DFT results

Within PET-MAD-S 1.6 (machine-learned potential), MgHfRuCu [F-43m] is found to have a shear modulus (Hill average) of 44.46 GPa, a Young's modulus (Hill average) of 119.7 GPa, an elastic constant C11 of 165.1 GPa, an elastic constant C12 of 112.5 GPa, an elastic constant C44 of 63.20 GPa and a Poisson's ratio (Hill average) of 0.347.
Al4NP2Sb [#115] was studied in SevenNet-l3i5 (machine-learned potential), where its shear modulus (Hill average) equals 30.31 GPa, its Young's modulus (Hill average) equals 80.47 GPa, its elastic constant C11 equals 120.4 GPa, its elastic constant C12 equals 52.50 GPa, its elastic constant C13 equals 65.13 GPa and its elastic constant C33 equals 94.60 GPa.
Ba2GaO3Cl [#129] was studied in MACE-MPA-0 (machine-learned potential), where its shear modulus (Hill average) equals 35.38 GPa, its Young's modulus (Hill average) equals 89.39 GPa, its elastic constant C11 equals 108.3 GPa, its elastic constant C12 equals 68.58 GPa, its elastic constant C13 equals 35.98 GPa and its elastic constant C33 equals 84.48 GPa.
Be2Mg2Se3S [#8] was studied in PET-MAD-S 1.6+D3(BJ) (machine-learned potential), where its shear modulus (Hill average) equals 31.38 GPa, its Young's modulus (Hill average) equals 81.01 GPa, its Poisson's ratio (Hill average) equals 0.291, its longitudinal speed of sound in a polycrystal equals 5.552 km/s, its transverse speed of sound in a polycrystal equals 3.015 km/s and its elastic Debye temperature equals 367.9 K.
CsH2PO3S [#8] was studied in GGA-PBEsol, where its shear modulus (Hill average) equals 13.04 GPa, its Young's modulus (Hill average) equals 33.06 GPa, its Poisson's ratio (Hill average) equals 0.268, its longitudinal speed of sound in a polycrystal equals 3.631 km/s and its transverse speed of sound in a polycrystal equals 2.045 km/s.
KNa2Ag3SbP [#160] was studied in GGA-PBEsol, where its shear modulus (Hill average) equals 16.35 GPa, its Young's modulus (Hill average) equals 41.75 GPa, its elastic constant C11 equals 56.13 GPa, its elastic constant C12 equals 20.56 GPa and its elastic constant C13 equals 19.47 GPa.
BaMgPt2Al [#119] was studied in PET-MAD-S 1.6 (machine-learned potential), where its shear modulus (Hill average) equals 30.16 GPa, its Young's modulus (Hill average) equals 79.58 GPa, its elastic constant C11 equals 112.5 GPa, its elastic constant C12 equals 48.24 GPa, its elastic constant C13 equals 59.55 GPa and its elastic constant C33 equals 100.8 GPa.
Ti2PtNiGe2 [#115] was studied in PET-OMat-S (machine-learned potential), where its shear modulus (Hill average) equals 68.57 GPa, its Young's modulus (Hill average) equals 177.2 GPa, its elastic constant C11 equals 236.3 GPa, its elastic constant C12 equals 73.15 GPa, its elastic constant C13 equals 110.2 GPa and its elastic constant C33 equals 223.8 GPa.